DFT results

Crystal; Symmetry; Case; Theory; Result
ScYC; P2/m; +0.8% uniaxial strain along [010]; r²SCAN; "distance from scandium to the furthest atom in its first coordination sphere 2.327 Å; avg. transverse strain εT -0.186 %"
AlGa2ScN4; Amm2; -0.75% uniaxial strain along [100]; r²SCAN; "distance from scandium to the furthest atom in its first coordination sphere 2.069 Å; avg. transverse strain εT 0.199 %"
InSc2YN4; Pmm2; -1% biaxial strain in the (010) plane; r²SCAN; "distance from scandium to the furthest atom in its first coordination sphere 2.347 Å; relative change in the (010) interplanar spacing 0.687 %"
Sc2Se2Te; Immm; at 4 GPa; r²SCAN; "distance from scandium to the furthest atom in its first coordination sphere 2.849 Å; volumetric strain -7.591 %"
AlInSc2N4; C2/m; -0.8% uniaxial strain along [100]; r²SCAN; "distance from scandium to the furthest atom in its first coordination sphere 2.327 Å; avg. transverse strain εT 0.152 %"